First-principles data

DFT-r2SCAN gives Sc3LaN in Pm-3m an electronic density of states near the Fermi level (within about 0.4 eV) of 1.056 states/eV per atom. r2SCAN+D3(BJ)-ATM gives a neutral Nb-site vacancy (VNb) (site 2 of 2) in ordered Ta0.4Nb0.6N in P-6m2 (periodic cell with 40 atoms) an electronic density of states near the Fermi level (within about 0.4 eV) of 0.191 states/eV per atom.